First-principles data

Crystal & Space group & System & Method & Remark & Result \\
\hline
SiTi & Pnma, no. 62 & self-supporting film (orientation (010), thickness 0.91 nm), number of atomic layers N = 5 & r2SCAN meta-GGA & this method missed its lab check on elements' work functions & work function Φ 3.93 eV \\
SiH adlayer on the Si/Ti-terminated C54-TiSi$_{2}$(131) surface (a < b < c) & - & 1.11 nm² of surface per periodic cell & rev-vdW-DF2 & - & φ (coverage 0.9 nm⁻²) 4.62 eV; Δq$_{Bader}$ per adsorbate (mean, negative for electron gain) at 0.9 nm⁻² -0.31 e; φ (coverage 2.7 nm⁻²) 4.59 eV; Δq$_{Bader}$ per adsorbate (mean, negative for electron gain) at 2.7 nm⁻² -0.28 e; φ (coverage 5.4 nm⁻²) 4.47 eV; Δq$_{Bader}$ per adsorbate (mean, negative for electron gain) at 5.4 nm⁻² -0.21 e \\
MoP & P-6m2 & free-standing 1.12 nm thick (10-10) film, 8 atomic layers, unlike faces with the top one P-terminated, with 9.7 F atoms/nm² adsorbed in an ordered layer on the top face & r2SCAN meta-GGA & this method missed its lab check on elements' work functions & mean work function φ (upper and lower surfaces) 5.05 eV \\
Cp/Al-terminated Al$_{3}$Ti(110) & - & 1.87 nm² of surface per periodic cell & rev-vdW-DF2 & - & φ (coverage 3.7 nm⁻²) 4.17 eV; Δq$_{Bader}$ per adsorbate (mean, negative for electron gain) at 3.7 nm⁻² -0.74 e; φ (coverage 4.3 nm⁻²) 4.16 eV; Δq$_{Bader}$ per adsorbate (mean, negative for electron gain) at 4.3 nm⁻² -0.74 e; φ (coverage 5.4 nm⁻²) 4.37 eV \\
AlCo & Pm$\bar{3}$m, no. 221 & self-supporting film (orientation (110), thickness 0.8 nm), slab of 4 atomic layers, ordered F adlayer (8.9 atoms/nm²) on the top surface & RPBE on rescaled PBEsol geometries & this method missed its lab check on elements' work functions & mean work function φ (upper and lower surfaces) 4.87 eV \\
pseudomorphic Os on monolayer h-BN & - & 3 atomic layers & r2SCAN+rVV10 & - & Φ 5.43 eV; minimum interatomic distance between the first monolayer and substrate N 3.43 Å; net Bader charge per atom of the first layer -0.07 e; magnitude of the Hirshfeld spin moment per top-layer atom 0.00 μB; ε$_{d}$ − E$_{F}$ (top layer) -2.15 eV \\
CH adsorbed on Ru/Si-terminated CsCl-type RuSi(110) & - & 0.97 nm² of surface per periodic cell & rev-vdW-DF2 & - & φ (coverage 12.3 nm⁻²) 3.79 eV; Δq$_{Bader}$ per adsorbate (mean, negative for electron gain) at 12.3 nm⁻² -1.17 e \\
pseudomorphic magnesium on vanadium (100) & - & 3 atomic layers & r2SCAN+rVV10 & the slab's magnetism may be an artefact & Φ 3.85 eV; minimum interatomic distance between the first monolayer and substrate V 2.94 Å; magnitude of the Hirshfeld spin moment per top-layer atom 0.00 μB \\
an adlayer of MeCp on Pt(111) & - & 1.69 nm² cell & rev-vdW-DF2 & - & φ (coverage 0.6 nm⁻²) 5.12 eV; Δq$_{Bader}$ per adsorbate (mean, negative for electron gain) at 0.6 nm⁻² 0.15 e; φ (coverage 1.2 nm⁻²) 4.45 eV; Δq$_{Bader}$ per adsorbate (mean, negative for electron gain) at 1.2 nm⁻² 0.13 e; φ (coverage 1.8 nm⁻²) 4.11 eV; Δq$_{Bader}$ per adsorbate (mean, negative for electron gain) at 1.8 nm⁻² 0.02 e \\
TiN & Fm-3m & free-standing 0.49 nm diameter [110] nanowire, 6 atoms per repeat, as Ti3N3 & PBEsol on rescaled r2SCAN geometries & this method missed its lab check on elements' work functions & work function Φ 3.63 eV \\
CN overlayer on IrAl(110) with both Al and Ir exposed & - & 1.02 nm² of surface per periodic cell & rev-vdW-DF2 & - & φ (coverage 3.9 nm⁻²) 6.17 eV; Δq$_{Bader}$ per adsorbate (mean, negative for electron gain) at 3.9 nm⁻² -0.82 e; φ (coverage 5.9 nm⁻²) 6.80 eV; Δq$_{Bader}$ per adsorbate (mean, negative for electron gain) at 5.9 nm⁻² -0.77 e; φ (coverage 6.8 nm⁻²) 6.84 eV; Δq$_{Bader}$ per adsorbate (mean, negative for electron gain) at 6.8 nm⁻² -0.78 e \\
CW & P$\bar{6}$m2, no. 187 & free-standing [10$\bar{1}$0] nanowire (d = 0.65 nm), 16 atoms per unit cell, composition W$_{8}$C$_{8}$ & RPBE on rescaled r2SCAN geometries & this method missed its lab check on elements' work functions; counted from a Fermi level inside its gap & work function Φ 4.28 eV \\
P overlayer of adatoms on Si-terminated CoSi$_{2}$(111) & - & 1.12 nm² of surface per periodic cell & rev-vdW-DF2 & - & φ (coverage 0.9 nm⁻²) 5.17 eV; Δq$_{Bader}$ per adsorbate (mean, negative for electron gain) at 0.9 nm⁻² -0.64 e; φ (coverage 2.7 nm⁻²) 5.08 eV; Δq$_{Bader}$ per adsorbate (mean, negative for electron gain) at 2.7 nm⁻² -0.22 e; φ (coverage 5.4 nm⁻²) 5.33 eV; Δq$_{Bader}$ per adsorbate (mean, negative for electron gain) at 5.4 nm⁻² -0.51 e \\
S adsorbed on clean RuAl(110), coverage 4.0 nm⁻² & - & simulation cell with a 1.00 nm² cross-section parallel to the surface & RPBE//r2SCAN+rVV10 & r2SCAN+rVV10 missed its lab check on level shifts; r2SCAN+rVV10's magnetism here may be an artefact & Φ 4.97 eV; Δφ vs. the unmodified surface 0.39 eV \\
Cu & Fm$\bar{3}$m, no. 225 & free-standing [111] nanowire (d = 0.85 nm), 31 atoms per unit cell & PBEsol on rescaled r2SCAN geometries & this method missed its lab check on elements' work functions & work function Φ 4.41 eV \\
one Zn atom on unsupported perfect graphene & - & as-landed position, N$_{sheet}$ = 72 with PBC & r2SCAN+rVV10 & - & work function of the atom-bearing side 4.34 eV \\